InGaZnO$_{4}$ quenched into the amorphous state at 3 K ps⁻¹, O atom (neighbours Ga at 1.87 Å (which has 4 O), Zn at 1.98 Å (4 O), In at 2.14 Å (5 O), Ga at 2.20 Å (5 O); 2.88 Å from the defect) at an O vacancy with one H 2.5 Å away (charge 0; as H on metal; the missing O was bonded to 3 In; the metals nearest to the vacant site are In at 2.1 Å, In at 2.1 Å, In at 2.2 Å, Zn at 2.9 Å and Ga at 3.5 Å)
functional: HSE06 on r2SCAN geometries
remark: a learned potential made the glass; it may ionize in a larger cell; this form is never the stable one in HSE06
net s spin on the atom (in its PAW sphere): 0.005 electrons
net p spin on the atom (in its PAW sphere): 0.026 electrons